| formula | symmetry | method | remark | result |
|---|---|---|---|---|
| Sc2SiO5 | I4_1/amd, no. 141 | PBEsol | - | stiffness matrix element C13 111.0 GPa; stiffness matrix element C33 218.6 GPa; stiffness matrix element C44 93.42 GPa; ν_H 0.275; isotropic aggregate V_P 9.417 km/s; S-wave velocity of the polycrystalline material 5.248 km/s |
| zinc silver titanium sulfide ZnAg2TiS4 | I-4, no. 82 | PBEsol | - | stiffness matrix element C13 64.71 GPa; stiffness matrix element C33 82.90 GPa; stiffness matrix element C44 15.99 GPa; ν_H 0.408; isotropic aggregate V_P 4.479 km/s; S-wave velocity of the polycrystalline material 1.762 km/s |
| Ba-Sr-Pd-Ga compound BaSrPdGa | R3m, no. 160 | PBEsol | - | stiffness matrix element C13 10.31 GPa; stiffness matrix element C33 20.65 GPa; stiffness matrix element C44 3.82 GPa; ν_H 0.405; isotropic aggregate V_P 2.306 km/s; S-wave velocity of the polycrystalline material 0.923 km/s |
| In2AlP2As | P3m1, no. 156 | N12 | - | stiffness matrix element C13 38.33 GPa; stiffness matrix element C33 138.7 GPa; stiffness matrix element C44 32.94 GPa; ν_H 0.277; empirical-model Hv 5.680 GPa; isotropic aggregate V_P 5.184 km/s |
| Sc2VZn | P4/mmm | PBEsol | not the ground state; doubtful | stiffness matrix element C13 79.91 GPa; stiffness matrix element C33 124.8 GPa; stiffness matrix element C44 69.43 GPa; ν_H 0.293; isotropic aggregate V_P 5.473 km/s; S-wave velocity of the polycrystalline material 2.960 km/s |
| magnesium tin chloride MgSnCl6 | R-3, no. 148 | PBEsol | - | stiffness matrix element C13 19.92 GPa; stiffness matrix element C33 61.64 GPa; stiffness matrix element C44 23.63 GPa; ν_H 0.216; isotropic aggregate V_P 4.023 km/s; S-wave velocity of the polycrystalline material 2.421 km/s |
| lithium rhodium selenide LiRhSe2 | R-3m, no. 166 | PBEsol | - | stiffness matrix element C13 36.71 GPa; stiffness matrix element C33 59.55 GPa; stiffness matrix element C44 18.06 GPa; median optical excitation energy 2.140 eV; ν_H 0.308; isotropic aggregate V_P 3.874 km/s |
| K2HgSiSe4 | I-42m, no. 121 | PBEsol | - | stiffness matrix element C13 9.95 GPa; stiffness matrix element C33 71.93 GPa; stiffness matrix element C44 7.26 GPa; ν_H 0.295; isotropic aggregate V_P 2.827 km/s; S-wave velocity of the polycrystalline material 1.524 km/s |
| potassium strontium antimonide KSrSb | P6_3/mmc, no. 194 | PBEsol | - | stiffness matrix element C13 12.92 GPa; stiffness matrix element C33 43.64 GPa; stiffness matrix element C44 20.61 GPa; ν_H 0.232; isotropic aggregate V_P 3.536 km/s; S-wave velocity of the polycrystalline material 2.090 km/s |
| aluminum niobium oxide AlNbO4 | I4_1md, no. 109 | AM05 | - | stiffness matrix element C13 146.2 GPa; stiffness matrix element C33 437.5 GPa; stiffness matrix element C44 98.12 GPa; ν_H 0.293; isotropic aggregate V_P 8.468 km/s; S-wave velocity of the polycrystalline material 4.586 km/s |
| Mg-Y-Sn compound MgYSn2 | P4/mmm, no. 123 | HSE06 | - | stiffness matrix element C13 42.82 GPa; stiffness matrix element C33 114.6 GPa; stiffness matrix element C44 23.87 GPa; ν_H 0.327; isotropic aggregate V_P 3.914 km/s; S-wave velocity of the polycrystalline material 1.986 km/s |
| Al2CS | P-4m2 | PBEsol | - | stiffness matrix element C13 82.44 GPa; stiffness matrix element C33 188.6 GPa; stiffness matrix element C44 82.59 GPa; ν_H 0.262; isotropic aggregate V_P 8.781 km/s; S-wave velocity of the polycrystalline material 4.984 km/s |